DFT results

Zr2NbGa2 (P4/mbm)
functional: r²SCAN
magnetic moment: 0.00 Bohr magnetons per atom